{"formula": "iron(III) metaphosphate (FeP3O9)", "sg": "P2_12_12_1, orthorhombic", "xc": "r2SCAN+U", "VB1–VB2 splitting in the spin channel of the VBM [eV]": 0.00}
{"formula": "TmAcNpO6", "sg": "P-31c, trigonal", "xc": "r²SCAN", "VB1–VB2 splitting in the spin channel of the VBM [eV]": 0.00, "separation of the valence-band edges of the two spin channels [eV]": 0.70}
{"formula": "chromium(III) sulfate (Cr2(SO4)3)", "sg": "P2_1/c, monoclinic", "xc": "r2SCAN+U", "VB1–VB2 splitting in the spin channel of the VBM [eV]": 0.00}
{"formula": "Li3ScTi2S6", "sg": "P-1, triclinic", "xc": "r²SCAN", "VB1–VB2 splitting in the spin channel of the VBM [eV]": 0.00}
{"formula": "Y2MnO2Se2", "sg": "C2/m, monoclinic", "xc": "r²SCAN", "VB1–VB2 splitting in the spin channel of the VBM [eV]": 0.93}
{"formula": "Tl2VBr2Cl4", "sg": "Immm, orthorhombic", "xc": "r2SCAN+U+rVV10", "VB1–VB2 splitting in the spin channel of the VBM [eV]": 0.10}
{"formula": "FrZnF4", "sg": "I4/mcm, tetragonal", "xc": "r²SCAN", "VB1–VB2 splitting in the spin channel of the VBM [eV]": 0.00}
{"formula": "Ce4N2Se3", "sg": "Pnma, orthorhombic", "xc": "r²SCAN", "VB1–VB2 splitting in the spin channel of the VBM [eV]": 0.00, "separation of the valence-band edges of the two spin channels [eV]": 1.45}